Task: estimate the HSE12s result for tetragonal Ru2MoHf3 (P4/mmm) (remark: doubtful).
Answer: DOS within ~0.2 eV of E_F 0.572 states/eV per atom

Task: estimate the DFT-r2SCAN result for B19 WIr (Pmma) (-1.5% biaxial strain in the (100) plane).
Answer: DOS within ~0.2 eV of E_F 0.569 states/eV per atom, Fermi velocity averaged over the Fermi surface 6.266 10⁵ m/s, E(ε) − E(0) 15.52 meV per atom and mean in-plane stress σ_∥ (positive = tensile) -11.78 GPa

Task: estimate the r2SCAN-L result for trigonal Al2Ga2N3P (P3m1) (at 5 GPa).
Answer: DOS within ~0.2 eV of E_F 0.053 states/eV per atom

Task: estimate the DFT-r2SCAN result for hexagonal InCu3Au2 (P-62m).
Answer: DOS within ~0.2 eV of E_F 0.326 states/eV per atom, directionally averaged bare plasma frequency 7.732 eV, Drude plasma frequency for light polarized in the basal plane 7.445 eV, Drude ħω_p (c-axis component) 8.277 eV, (ρλ)_avg over directions 8.895 10⁻¹⁶ Ω m² and product of resistivity and electron mean free path in the ab plane 9.292 10⁻¹⁶ Ω m²

Q: What does optB88-vdW give for monoclinic SnHgCu2STe3 (Cm)?
A: The DOS within ~0.2 eV of E_F is 0.089 states/eV per atom.

Task: estimate the optB88-vdW result for orthorhombic SnBa2Ge (Amm2).
Answer: DOS within ~0.2 eV of E_F 0.394 states/eV per atom and Fermi velocity averaged over the Fermi surface 3.504 10⁵ m/s

Q: What does GAM give for tetragonal MgCa4Ba (P4/mmm)?
A: The DOS within ~0.2 eV of E_F is 1.194 states/eV per atom.

Task: estimate the DFT-PBEsol result for Sn5Ge3 (P1).
Answer: DOS within ~0.2 eV of E_F 0.280 states/eV per atom